- YScMg2 (Fm-3m): DFT-r2SCAN calculated band gap 0.0 eV
- Na7Pd3As2 (P-3m1): DFT-r2SCAN volume 26 Å³/atom